Calculated properties

r²SCAN predicts that NaCd$_2$Zn$_2$As$_3$ (R$\bar{3}$m) has a computed smallest valence-to-conduction band separation at the same k-point of 0.23 eV.
r²SCAN predicts that Fr$_2$RbPdF$_6$ (I4/mmm) has a computed smallest valence-to-conduction band separation at the same k-point of 1.16 eV and a bandgap calculated with spin–orbit coupling (SOC) of 1.16 eV.
HSE06 gives La$_2$TiVN$_5$ (Cmc2$_1$) a computed smallest valence-to-conduction band separation at the same k-point of 1.65 eV and a bandgap calculated with spin–orbit coupling (SOC) of 1.59 eV.
HSE06 predicts that ZnBeS2 (Cm) has a computed smallest valence-to-conduction band separation at the same k-point of 4.41 eV and a bandgap calculated with spin–orbit coupling (SOC) of 4.08 eV.
HSE06 predicts that CaSn(SO4)3 (R3c) has a computed smallest valence-to-conduction band separation at the same k-point of 4.69 eV, a bandgap calculated with spin–orbit coupling (SOC) of 4.69 eV and a computed spin-orbit-corrected direct band-gap energy of 4.69 eV.
r²SCAN predicts that RbPm(SeO$_4$)$_2$ (P$\bar{3}$) (remark: 4f levels left out) has a computed smallest valence-to-conduction band separation at the same k-point of 4.86 eV.
r²SCAN predicts that Ru$_2$TiGe (Fm$\bar{3}$m) has a computed smallest valence-to-conduction band separation at the same k-point of 0.40 eV.
HSE06 predicts that TiMn$_2$P$_{12}$ (C2/c) has a computed smallest valence-to-conduction band separation at the same k-point of 0.68 eV.
HSE06 gives Tl$_2$FeCl$_2$F$_2$ (C2/m) a computed smallest valence-to-conduction band separation at the same k-point of 3.48 eV and a bandgap calculated with spin–orbit coupling (SOC) of 3.23 eV.
HSE06 gives K2PCl5 (I4mm) a computed smallest valence-to-conduction band separation at the same k-point of 4.10 eV and a bandgap calculated with spin–orbit coupling (SOC) of 3.82 eV.
r2SCAN+rVV10 predicts that CsBaP3 (C2/m) has a computed smallest valence-to-conduction band separation at the same k-point of 0.99 eV.
HSE06 gives SrAl$_2$As$_2$O$_7$ (R32) a computed smallest valence-to-conduction band separation at the same k-point of 5.71 eV and a bandgap calculated with spin–orbit coupling (SOC) of 5.62 eV.